TiO2 with a rutile-type crystal structure ((111) film clamped to the lattice of RhO2, space group C2/m, the ideal rutile cell's axes a ≤ b, single domain at 0 K and fixed strain) was studied in PBEsol (remark: the same calculation in r2SCAN+rVV10 missed its lab check; a very soft mode makes the permittivity uncertain normal to the film; its symmetry isn't settled; undoped rutile TiO2 comes out much too soft), where its smallest principal component of the static permittivity tensor equals 86.8, its second-largest principal static dielectric constant equals 191 and its lower bound on the highest principal static permittivity equals 520.
Within LDA, Zr-substituted perovskite CaTiO3 (3 Zr on Ti sites per 8 formula units) (single quasirandom supercell, lattice fixed at its zero-stress parameters, P1 symmetry, a ≤ b ≤ c in pseudocubic notation, single-domain state at 0 K) (remark: the same calculation in r2SCAN+rVV10 missed its lab check; the cell is polar, so this may be a frozen ferroelectric's response; r2SCAN+rVV10 overestimates undoped CaTiO3's permittivity) is found to have a smallest principal component of the static permittivity tensor of 47.2, a second-largest principal static dielectric constant of 79.8 and a largest principal component of the total (electronic + ionic) static dielectric tensor of 102.
perovskite-phase CaTiO3 with 1 yttrium substituted for titanium and 1 hydrogen interstitial for every 8 formula units (most favorable arrangement found, cell and ions relaxed, space group P1, pseudo-cubic axes with a ≤ b ≤ c, monodomain fixed-strain response at 0 K) was studied in r2SCAN+rVV10 with PBEsol's Born charges and ε∞ (remark: this method missed its lab check; the cell is polar, so this may be a frozen ferroelectric's response; r2SCAN+rVV10 overestimates undoped CaTiO3's permittivity), where its smallest principal component of the static permittivity tensor equals 34.2, its second-largest principal static dielectric constant equals 54.0 and its largest principal component of the total (electronic + ionic) static dielectric tensor equals 136.
Within PBEsol, Ruddlesden-Popper Sr3Hf2O7 ((001) film at 0% biaxial strain, space group Cmc21, the ideal Ruddlesden-Popper cell's axes a ≤ b, single domain at 0 K and fixed strain) (remark: not checked against measurements) is found to have a smallest principal component of the static permittivity tensor of 17.7, a second-largest principal static dielectric constant of 24.4 and a largest principal component of the total (electronic + ionic) static dielectric tensor of 32.7.
Within r2SCAN+rVV10 with PBEsol's Born charges and ε∞, rutile-phase TiO2 with 6 substitutional Zr on the Ti sublattice per 8-formula-unit supercell (one quasirandom supercell at zero stress, space group Cm, ideal rutile setting a ≤ b, single-domain response at constant strain and 0 K) (remark: this method missed its lab check; the cell is polar, so this may be a frozen ferroelectric's response; undoped rutile TiO2 comes out much too soft) is found to have a smallest principal component of the static permittivity tensor of 34.8, a second-largest principal static dielectric constant of 45.0 and a largest principal component of the total (electronic + ionic) static dielectric tensor of 59.4.
Within r2SCAN+rVV10 with PBEsol's Born charges and ε∞, the 8-formula-unit perovskite SrTiO3 cell containing 1 Mg in place of Ti and 1 vacant O site (most favorable arrangement found, cell and ions relaxed, space group P1, pseudo-cubic axes with a ≤ b ≤ c, monodomain fixed-strain response at 0 K) (remark: this method missed its lab check; a very soft mode makes the permittivity uncertain along one axis; functionals disagree over twofold along one direction; the cell is polar, so this may be a frozen ferroelectric's response; its symmetry isn't settled; omits the quantum motion that keeps real SrTiO3 non-polar) is found to have a smallest principal component of the static permittivity tensor of 189, a second-largest principal static dielectric constant of 228 and a lower bound on the highest principal static permittivity of 340.
Within PBEsol, Hf-substituted perovskite SrTiO3 (1 Hf on Ti sites per 4 formula units) (single-domain (001) thin film, +1% in-plane biaxial strain, P1 structure, pseudocubic notation with a ≤ b, 0 K, strain held fixed) (remark: the same calculation in r2SCAN+rVV10 missed its lab check; for one orientation of the dopants; the cell is polar, so this may be a frozen ferroelectric's response; omits the quantum motion that keeps real SrTiO3 non-polar) is found to have a smallest principal component of the static permittivity tensor of 53.4, a second-largest principal static dielectric constant of 58.4 and a largest principal component of the total (electronic + ionic) static dielectric tensor of 71.4.
Within r2SCAN+rVV10 with PBEsol's Born charges and ε∞, anatase TiO2 with 2 Dy for Ti and 1 O vacancy in 12 formula units (lowest arrangement found, stress-free, space group P1, the ideal anatase cell's axes a ≤ b, single domain at 0 K and fixed strain) (remark: this method missed its lab check; the anatase cell is partly reconstructed) is found to have a smallest principal component of the static permittivity tensor of 24.6, a second-largest principal static dielectric constant of 27.4 and a largest principal component of the total (electronic + ionic) static dielectric tensor of 37.9.